First-principles data

a single W adatom at a close-packed step of Cu(100) was studied in RPBE (remark: the same calculation in r2SCAN+rVV10 missed its lab check on barriers; the adatom is metastable, as it's lower once it enters or rearranges the surface; functionals disagree on its spin), where its upper-terrace diffusion barrier (hopping) equals 0.437 eV, its E_d for hopping along the lower side of the step edge equals 0.405 eV, its step-down diffusion barrier via the hopping mechanism, relative to the upper-edge site equals 1.051 eV, its additional step-edge barrier for hopping down, taken as descent saddle energy minus terrace saddle energy equals 0.684 eV, its E_a for step descent by exchange (initial state at the upper step edge) equals 0.292 eV and its ΔE_ES for the exchange mechanism, E_TS(descent) − E_TS(terrace) equals -0.075 eV.